DFT results

| compound | space group | case | theory | remark | result |
|---|---|---|---|---|---|
| β-Ga2O3 | C2/m | Cl on O's site, threefold (two octahedral Ga neighbors) O site, charge +1, no free-carrier scattering, 1e20 defects/cm³, averaged over directions | r2SCAN + T-matrix and Boltzmann transport | this method missed its lab check on dopants that give free carriers; the defect's scattering is probably a little low; probably a little high, from the phonon mesh | reduction of the lattice thermal conductivity at 300 K 11 %; added thermal resistivity at 300 K 6.4 m K/kW |
| splitting of adsorbed Al(CH3CH(CH2)CH3)2F into surface-bound Al(CH3CH(CH2)CH3)2 and one fluorine adatom on the aluminum-terminated (110) face of Al3Ti | - | - | RPBE//rev-vdW-DF2 | this method puts whole depositions too far uphill | reaction energy (each species adsorbed separately) 0.14 eV |